Simulation summary

Ge (Fd-3m), intrinsic stacking fault on (111), with 2×10²⁰ free electrons per cm³ | DFT (r2SCAN) (remark: not checked against measurements) | fault energy per unit area 76.7 mJ/m²
cubic gallium monophosphide (GaP) (F-43m, cubic), three-layer (111) twin lamella, both interfaces combined | LDA on r2SCAN geometries (remark: not checked against measurements) | fault energy per unit area 34.4 mJ/m²
hexagonal carborundum (SiC) (P6_3mc, hexagonal), double Shockley-type stacking fault (DSSF) with Zhdanov notation (6,2) on (0001), 4H structure, Zhdanov numbers read going to the Si-terminated face, 2×10²⁰ valence-band holes per cubic centimetre | HSE06 on r2SCAN geometries (remark: not checked against measurements) | fault energy per unit area 10.5 mJ/m²
cubic zinc monoselenide (ZnSe) (F-43m, cubic), three-layer (111) twin lamella, both interfaces combined | DFT (r2SCAN) (remark: not checked against measurements) | fault energy per unit area 18.5 mJ/m² | unrelaxed fault energy 19.0 mJ/m²
cubic boron nitride (BN) (F-43m, cubic), antiphase boundary with (110) as its boundary plane, laterally shifted from the ideal geometry, 3% out-of-plane compression, constant-stress work term included | HSE06 on r2SCAN geometries (remark: not checked against measurements) | fault energy per unit area 6307 mJ/m²
hexagonal zinc monoxide (ZnO) (P6_3mc, hexagonal), I2 stacking fault on (0001), 3% compressive strain normal to the plane, including the work done against the constant normal stress | LDA on r2SCAN geometries (remark: not checked against measurements) | fault energy per unit area 64.2 mJ/m²
hexagonal indium monoarsenide (InAs) (P6_3mc, hexagonal), IDB*-type inversion domain boundary on the (10-10) plane | HSE06 on r2SCAN geometries (remark: not checked against measurements) | fault energy per unit area 145 mJ/m²
hexagonal indium mononitride (InN) (P6_3mc, hexagonal), I2 stacking fault on (0001) | HSE06 on r2SCAN geometries (remark: the same calculation in r2SCAN missed its lab check) | fault energy per unit area 101 mJ/m²
cubic gallium(III) antimonide (GaSb) (F-43m, cubic), intrinsic SF on (111) | DFT (r2SCAN) | fault energy per unit area 48.8 mJ/m² | unrelaxed fault energy 50.2 mJ/m²
cubic elemental ruthenium (Ru) (Fm-3m, cubic), intrinsic SF on (111), 2% in-plane biaxial tension (strain) | DFT (r2SCAN) (remark: not checked against measurements) | fault energy per unit area -747 mJ/m²
tetragonal moly disilicide (MoSi2) (I4/mmm, tetragonal), stacking fault in the (110) plane, offset by 1/4[1-11], ε⊥ = −3% (compressive), with the work term at fixed normal stress | RPBE on r2SCAN geometries (remark: the same calculation in r2SCAN missed its lab check) | fault energy per unit area 149 mJ/m²
basal I2 SF, (0001) plane, in a random A3-type Ru0.5Re0.5 alloy, segregation not included | PBEsol on r2SCAN geometries (remark: the same calculation in r2SCAN missed its lab check) | SFE 529 mJ/m²
basal I2 SF, (0001) plane, in a random A3-type Ti0.917Al0.083 alloy, segregation not included | PBEsol on r2SCAN geometries (remark: the same calculation in r2SCAN missed its lab check) | SFE 195 mJ/m²
cubic cadmium(II) telluride (CdTe) (F-43m, cubic), hexagonal stacking band of 4 layers on (111), both interfaces combined | LDA on r2SCAN geometries (remark: not checked against measurements) | fault energy per unit area 29.2 mJ/m²
InSb (F-43m), antiphase boundary on (110), after sliding sideways from the ideal structure, under 3% compressive strain along the plane's normal, counting the work against that constant stress | LDA on r2SCAN geometries (remark: not checked against measurements) | fault energy per unit area 201 mJ/m²
hexagonal scandium (Sc) (P6_3/mmc, hexagonal), (10-11) coherent twin boundary | LDA on r2SCAN geometries (remark: not checked against measurements) | fault energy per unit area 78.6 mJ/m²
GaN (F-43m), antiphase boundary on (110), after sliding sideways from the ideal structure | PBEsol on r2SCAN geometries (remark: not checked against measurements) | fault energy per unit area 3329 mJ/m²
cubic gallium monoarsenide (GaAs) (F-43m, cubic), antiphase boundary with (110) as its boundary plane, after shear displacement parallel to the boundary plane, starting from the ideal structure | LDA on r2SCAN geometries (remark: not checked against measurements) | fault energy per unit area 432 mJ/m²
Rh (Fm-3m), inclusion of four hexagonally stacked layers on (111), both faces together | DFT (r2SCAN) (remark: not checked against measurements) | fault energy per unit area 519 mJ/m² | unrelaxed fault energy 521 mJ/m²
ISF on (111) in a chemically disordered fcc Ir0.75Pt0.25 alloy, segregation not included | PBEsol on r2SCAN geometries (remark: the same calculation in r2SCAN missed its lab check) | SFE 361 mJ/m²
intrinsic (111) fault in a sphalerite-structure Ga0.5In0.5As random alloy, segregation not included | PBEsol on r2SCAN geometries (remark: the same calculation in r2SCAN missed its lab check) | SFE 35.8 mJ/m²
the intrinsic stacking fault on (111) in a random fcc Au0.75Pt0.25 alloy, without segregation | DFT (r2SCAN) (remark: this method missed its lab check) | SFE 87.3 mJ/m²
hexagonal aluminium nitride (AlN) (P6_3mc, hexagonal), IDB*-type inversion domain boundary on the (10-10) plane, 2×10²⁰ e⁻/cm³ in the conduction band | LDA on r2SCAN geometries (remark: not checked against measurements) | fault energy per unit area 263 mJ/m²
InP (F-43m), antiphase boundary on (110), after sliding sideways from the ideal structure, under 2% compressive biaxial strain in the plane | DFT (r2SCAN) (remark: not checked against measurements) | fault energy per unit area 501 mJ/m²